First-principles data

PET-OMat-S (machine-learned potential) predicts that HfMoCSi [R3m, #160] has an elastic modulus C44 of 23.99 GPa, a ν_VRH of 0.395, a longitudinal wave velocity of the polycrystalline aggregate of 5.041 km s⁻¹, a transverse sound velocity v_t of the polycrystalline aggregate of 2.101 km s⁻¹ and a Debye temperature from elastic constants of 291.4 K.
MACE-MPA-0 (machine-learned potential) predicts that PdIrCo4Pt2 [P2/m, #10] has a formation energy per atom of 0.03 eV/atom.
PBE gives VWN2 [R-3m, #166] (pressurized to 20 GPa) (remark: doubtful) an average volume per atom of 9.1 Å³/atom.
PET-OMAD-S (machine-learned potential) predicts that InSc2AlN4 [P3m1, #156] has a bulk modulus K of 148 GPa.
PBE+D3(BJ) predicts that Al2PCl2Br [P2/m, #10] has a lowest ω_opt(Γ) (< 0 if imaginary) of 16.85 cm⁻¹.
PBE predicts that SnTiO4 [I41md, #109] has an average volume per atom of 11.7 Å³/atom.
PBE predicts that VF2 [P42/mnm] (+1% biaxial strain in the (001) plane) has a directionally averaged hole effective mass (harmonic mean) of 3.374 m₀, a largest local spin magnetic moment μ_spin of 2.700 μ_B, a strain energy per atom of 0.710 meV/atom and a half-trace of the in-plane stress tensor (compression negative) of 1.322 GPa.
PBE gives α-BiB3O6 [C2] a lowest ω_opt(Γ) (< 0 if imaginary) of 109.6 cm⁻¹.